DFT results

1. the product complex of the gas-phase ligand exchange Ga(C2H5)3 + AlH3 → GaH(C2H5)2 + AlH2(C2H5), singlet: ωB97X-D3(BJ) S − S(separated reactants) at 298 K and 1 bar -151.9 J/(mol K), Ga···Al separation in the additional bonding contact between the reactants 2.59 Å, Mayer bond order (MBO) of the additional Ga–Al bond linking the reactants 0.34, Ga···H separation in the additional bonding contact between the reactants 1.77 Å, Mayer bond order (MBO) of the additional Ga–H bond linking the reactants 0.42, total Hirshfeld charge of the reactant 1 fragment -0.01 e